Calculated properties

## zinc-blende AlP (space group F-43m), B on Al's site
r2SCAN meta-GGA results
QTAIM charge of the B atom with the defect in the 0 charge state: 0.54 e

## MgAl2O4 spinel (space group Fd-3m), B on O's site
r2SCAN meta-GGA results
remark: this charge state isn't settled
QTAIM charge of the B atom with the defect in the -3 charge state: -3.50 e

## Si (silicon), interstitial B atom
r2SCAN meta-GGA results
remark: the guest may have taken a host atom's site; may be far off, from a poor partition
QTAIM charge of the B atom with the defect in the +1 charge state: -1.44 e

## In3AlAs4 (indium aluminum arsenide) (space group P-43m, No. 215), interstitial B atom, an ordered alloy
r²SCAN+rVV10 results
QTAIM charge of the B atom with the defect in the +3 charge state: 0.15 e
QTAIM charge of the B atom with the defect in the +1 charge state: -0.55 e